PET-OMat-S (machine-learned potential) run on Pb3HgS4 [R-3m] (remark: without LO-TO splitting) finished: highest phonon wavenumber at q = 0 (without LO–TO splitting) = 233 cm⁻¹
HSE06@PBE run on Sn₂GeCdO₄, 2D sheet, on the lattice of Sn2GeZnO4 finished: calculated E_g^dir = 2.034 eV